- MnP$_{2}$ in Pnnm: r2SCAN meta-GGA mass density 4.77 g/cm3, decomposition energy (negative if stable) 46 meV per atom, cohesive energy E$_{c}$ 3.73 eV atom⁻¹, density of states at the Fermi level 0.31 per eV per atom
- Bi$_{12}$MoSb$_{11}$Te$_{36}$ in P1: r2SCAN+rVV10 mass density 6.99 g/cm3, decomposition energy (negative if stable) 37 meV per atom, cohesive energy E$_{c}$ 2.80 eV atom⁻¹
- Cu$_{2}$MgGeO$_{4}$ in C2/m: r2SCAN meta-GGA mass density 5.48 g/cm3, decomposition energy (negative if stable) 25 meV per atom, cohesive energy E$_{c}$ 4.73 eV atom⁻¹
- Co$_{21}$Cu$_{6}$Al$_{25}$Ge$_{2}$ in Pmmm: r2SCAN meta-GGA mass density 6.37 g/cm3, decomposition energy (negative if stable) 30 meV per atom, cohesive energy E$_{c}$ 4.51 eV atom⁻¹, density of states at the Fermi level 0.30 per eV per atom
- Li2Zn11Ni9Mn2O24 in P-3m1: r2SCAN+U mass density 6.42 g/cm3, decomposition energy (negative if stable) 76 meV per atom
- HfPt$_{2}$CdAs$_{2}$ in I$\bar{4}$2d: r2SCAN meta-GGA mass density 11.54 g/cm3, decomposition energy (negative if stable) 122 meV per atom, cohesive energy E$_{c}$ 4.74 eV atom⁻¹, density of states at the Fermi level 0.10 per eV per atom
- SrMgSi$_{4}$O$_{10}$ in P4/ncc: r2SCAN meta-GGA mass density 2.95 g/cm3, decomposition energy (negative if stable) 41 meV per atom, cohesive energy E$_{c}$ 6.24 eV atom⁻¹
- YCoAl in Pnma: DFT (PBEsol) mass density 5.61 g/cm3, decomposition energy (negative if stable) 18 meV per atom, density of states at the Fermi level 0.68 per eV per atom
- Mn2Co5Ir13 in Cm: r2SCAN meta-GGA mass density 17.93 g/cm3, decomposition energy (negative if stable) 58 meV per atom, cohesive energy E$_{c}$ 6.19 eV atom⁻¹, density of states at the Fermi level 0.86 per eV per atom
- ZrTa$_{2}$C$_{3}$ in Immm: r2SCAN+rVV10 mass density 11.66 g/cm3, decomposition energy (negative if stable) 10 meV per atom, cohesive energy E$_{c}$ 8.44 eV atom⁻¹, density of states at the Fermi level 0.27 per eV per atom
- Y$_{2}$Te$_{3}$ in Fddd: r2SCAN meta-GGA mass density 5.26 g/cm3, decomposition energy (negative if stable) -97 meV per atom, cohesive energy E$_{c}$ 4.71 eV atom⁻¹
- Ru$_{4}$Ta$_{5}$O$_{18}$ in P4$_{2}$/mnm: r2SCAN meta-GGA mass density 8.74 g/cm3, decomposition energy (negative if stable) 27 meV per atom, cohesive energy E$_{c}$ 6.61 eV atom⁻¹, density of states at the Fermi level 0.14 per eV per atom